orthorhombic BaSrHfZrO6 (Pmmm), under uniaxial strain of +1% in the [001] direction; DFT-r2SCAN; volume: 14.5 Å³/atom
tetragonal Ir2RhNiAl4 (P4mm), biaxially strained by +1.5% in the (001) plane; SevenNet-0 (machine-learned potential); volume: 13.4 Å³/atom